Computed values

CuAgCdGeS2Te2 [P1, #1] | r²SCAN | V/N 25 Å3/atom
MnPtCoNi5 [P4/mmm, #123] | LDA | magnetic moment per atom 0.9 μB per atom
MoZn3 [P4/mmm, #123], same cell size and shape as TaZn3 | r²SCAN | electronic DOS in a window of about ±0.2 eV centered on the Fermi energy 0.685 states/eV per atom | average Fermi velocity 3.779 10⁵ m/s | ab-plane unscreened plasma frequency 5.043 eV | direction-averaged ρλ 10.59 10⁻¹⁶ Ω m² | (ρλ)_ab 10.38 10⁻¹⁶ Ω m² | (ρλ)_c 11.05 10⁻¹⁶ Ω m²
TiMnTe4 [P-3m1], at 2 GPa | HSE06 | magnetic moment per atom 0.5 μB per atom
W2GeP [P4mm, #99] | LDA (remark: without LO-TO splitting) | maximum zone-center phonon frequency (no LO-TO splitting) 322 cm-1
ordered NbW0.5Mo1.5 [Cmm2, #35] | PBEsol+DMFT | highest long-lived on-site d-electron moment in the paramagnetic (PM) phase 0.088 Bohr magnetons | largest instantaneous d-shell magnetic moment 1.756 Bohr magnetons | m*/m_band 1.084
Sc2NiSb [Amm2, #38], same cell size and shape as Sc2NiAs | r2SCAN-L | electronic DOS in a window of about ±0.2 eV centered on the Fermi energy 0.556 states/eV per atom | average Fermi velocity 3.054 10⁵ m/s
Hf2PtH2 [I4/mmm, #139] | LDA | E_f -0.8 eV per atom
SrTiCl6 [R-3m, #166] | r²SCAN | V/N 33 Å3/atom
Nb2Pd [Fmmm, #69], -0.5% biaxial strain parallel to (100) | PBEsol | electronic DOS in a window of about ±0.2 eV centered on the Fermi energy 0.696 states/eV per atom | average Fermi velocity 5.081 10⁵ m/s | energy difference ΔE with respect to the unstrained lattice 0.410 meV per atom | mean in-plane stress σ∥ (positive = tensile) -0.764 GPa
AlSiCN [P3m1, #156], -3% biaxial strain parallel to (11-20) | PET-OMAD-S+D3(BJ) (machine-learned potential) | V/N 10 Å3/atom
TiNb2Ga [P42/mmc], on the lattice of TiNb2Sn | HSEsol | electronic DOS in a window of about ±0.2 eV centered on the Fermi energy 0.961 states/eV per atom
CaCoGeSi2 [I4mm, #107] | AM05 (remark: doubtful: it includes the strain energy of another functional's geometry) | E_f -0.5 eV per atom
MgZnSi2As4 [I-4, #82] | r²SCAN | E_f -0.3 eV per atom
alpha-ThSi2-type LaGe2 [I4_1/amd, #141], +1.5% [001] uniaxial strain | HSEsol | computed energy gap 0.0 eV; vs measured: unstrained LaGe2 (ThSi2 type (tI12), I41/amd): band gap = 0 eV (a metal, no gap)
Ba6SSe3Te2 [C2/m] | PBEsol | computed minimum vertical band gap 1.639 eV
w-BAs, -4.5% [0001] uniaxial strain, lateral dimensions fixed | WC | energy difference ΔE with respect to the unstrained lattice 35.73 meV per atom | axial stress under uniaxial loading (tensile positive) -19.41 GPa
LiZrRhSn [F-43m] | r²SCAN | average electron effective mass 2.62 mₑ
Ga3AlPAs3 [Amm2, #38], -0.75% biaxial strain parallel to (001) | MS-B86bl | energy difference ΔE with respect to the unstrained lattice 0.935 meV per atom | mean in-plane stress σ∥ (positive = tensile) -1.095 GPa
KC4N3 [P-1, #2] | PBEsol | relative permittivity εr (electronic contribution, averaged over directions) 2.325 | static refractive index n(0) averaged over directions 1.525
zincblende InSb [F-43m, #216] | PBEsol | longitudinal wave velocity of the polycrystalline aggregate 3.511 km s⁻¹ | polycrystalline transverse sound velocity 1.900 km s⁻¹ | θD^el 193.6 K; vs measured: longitudinal speed of sound = 3.8 km/s, transverse speed of sound = 1.91 km/s (293 K), Debye temperature = 202 K
Pb3SnS4 [C2/m] | r2SCAN+SOC (remark: doubtful: the gap is so narrow that the bands may be crossed or inverted) | computed minimum vertical band gap 0.041 eV
HfAgGa2 [P4/mmm, #123] | vdW-DF3-opt1 | E_f -0.3 eV per atom
HfSiS4 [I4_1/amd, #141] | r²SCAN | relative permittivity εr (electronic contribution, averaged over directions) 7.539 | static refractive index n(0) averaged over directions 2.746 | refractive index difference ne − no 0.234